We ran r²SCAN+rVV10 on a free-standing (110) film of 8 cation layers cut from polar orthorhombic (Pca21) ZrO2 (polar axis c, in-plane lattice relaxed, with areas as cut, bare) (remark: this method missed its lab check) and found that its cation layer 1–2 spacing change vs. bulk (layer 1 at surface, avg. of both sides) is -18.1 %, its cation layer 2–3 spacing change vs. bulk (layer 1 at surface, avg. of both sides) is 8.1 %, its cation layer 3–4 spacing change vs. bulk (layer 1 at surface, avg. of both sides) is -6.0 % and its cation layer 4–5 spacing change vs. bulk (layer 1 at surface, avg. of both sides) is 3.5 %. We ran HSE06 on hafnium adatom on free-standing monolayer hexagonal BN (remark: not checked against measurements) and found that its formation energy of the neutral defect relative to hcp Hf is 5.79 eV. When the reaction N2H4* → 2 NH2* on Ru(0001) precovered with 2.5 acac per nm² (1.59 nm² cell, acac: acetylacetonate) is calculated with optB88-vdW//rev-vdW-DF2 (remark: the same calculation in rev-vdW-DF2 missed its lab check on clean surfaces' barriers; any barrier to entering the layer is left out), the apparent activation energy relative to the gas-phase reactant is -1.69 eV. We ran r²SCAN on polar orthorhombic (Pca21) Hf0.5Zr0.5O2 with Ti on 3.12% of the cation sites (stress-free, one quasi-random Zr16Hf15TiO64 cell, uniform polarization reversal with oxygen crossing the cation planes, through Pbcm) (remark: the same calculation in r2SCAN+rVV10 missed its lab check; real films switch at far lower fields) and found that its ideal coercive field from the steepest point of the switching energy profile, forward is 15.7 MV/cm and its intrinsic coercive field from the maximum slope of the switching path, backward is 15.7 MV/cm. When a surface Cu atom (bonded to 9 Cu, and to Si of the adsorbate; level with the adsorbate-free surface's top heavy atom; one of 2 alike) beside reacted SiMe2Cl2 (split into C2H6ClSi (on Cu) and Cl (on Cu)) on clean Cu(111) (coverage 1.14 per nm²) is calculated with PBEsol ΔSCF on r²SCAN+rVV10 geometries (remark: its lab check passed, but had no case like this; other products may be lower), the Cu 2p3/2 BE (vs. EF, one-point calibration to experiment) is 932.85 eV and the XPS chemical shift of Cu 2p3/2 from the substrate component is 0.04 eV. We ran rev-vdW-DF2 on TiO (space group P-62m) (remark: not checked against measurements) and found that its free energy of formation at 200 °C from solid titanium and O₂ gas at 1 bar, with harmonic phonons is -2.491 eV per atom, its free energy of formation at 300 °C from solid titanium and O₂ gas at 1 bar, with harmonic phonons is -2.438 eV per atom and its free energy of formation at 400 °C from solid titanium and O₂ gas at 1 bar, with harmonic phonons is -2.386 eV per atom. When the reaction [C4H9S]* + HfCl4 → Cl* + [C4H9S]HfCl3 at a full inhibitor layer of butanethiol (bound by BuSH + OH* → C4H9S* + H2O; 5.2 per nm²), less one molecule per cell, on amorphous InGaZnO₄ surface bearing 6.9 OH groups per nm² (1.16 nm² cell) is calculated with rev-vdW-DF2//r²SCAN+rVV10 (remark: not checked against measurements; in the adsorbed product the ligand only bridges to the surface; one patch of a glass that a learned potential made; the slab has a lower form), the ΔE_rxn (separated reactants → adsorbed products) is -0.53 eV. We ran PBEsol ΔSCF on HSE06 geometries on an Al atom (bonded to 5 O at 1.81 to 1.98 Å; 5.6 Å into the amorphous Al2O3 from the interface) in a stack of amorphous Al₂O₃ with an amorphous ZrO₂ overlayer (remark: atoms' shifts narrowly missed their lab check; one small model of the interface; the frozen core made Al's shifts 12% off in test molecules) and found that its core-level shift (CLS) of Al 2p from its mean binding energy at interior sites of the amorphous Al₂O₃ is -0.14 eV, its initial-state ΔBE(Al 2p) vs. mean line in the a-Al₂O₃ interior is -0.06 eV and its final-state (relaxation) component of the Al 2p chemical shift referenced to the mean peak position inside the amorphous Al₂O₃ is -0.08 eV.